First-principles data

Compound, Case, Functional, Remark, ²H quadrupole coupling constant C_Q [MHz], Quadrupolar asymmetry parameter ηQ
amorphous InGaZnO4, "H atom (of a hydroxyl; nearest O at 1.006 and 1.50 Å; its O has Ga at 1.85 Å (which has 4 O), Ga at 2.01 Å (6 O)) at interstitial H (charge -1; as a hydroxyl; nearest metals Ga at 2.2 Å, Ga at 2.5 Å, Ga at 2.7 Å, Zn at 2.8 Å and In at 3.0 Å)", r2SCAN meta-GGA, "such values missed their lab check, which had only other elements; a learned potential made the glass; metals trap two of the electrons, and in HSE06 such forms are almost never as stable as charge +1; includes a lasting rearrangement of the glass", 0.176, 0.10